DFT results

CdI2-type TiTe₂, Bi-for-Te substitution, site fraction 1/18
functional: r2SCAN+D3(BJ)
N(E) within ~0.4 eV of EF: 0.464 states/eV per atom

InPdCa₂ in No. 123
functional: r2SCAN+SOC
N(E) within ~0.4 eV of EF: 0.494 states/eV per atom

VSe in No. 194, P-for-vanadium substitution, site fraction 1/18
functional: r2SCAN-L
remark: not the ground state
N(E) within ~0.4 eV of EF: 0.351 states/eV per atom
DOS spin polarization near EF: 38.66 %
total spin moment per cell: 48.75 μ_B
maximum local spin moment: 2.619 μ_B

CuLa₂O₄ in No. 64, Ir-for-Cu substitution, site fraction 1/4
functional: r²SCAN
N(E) within ~0.4 eV of EF: 0.110 states/eV per atom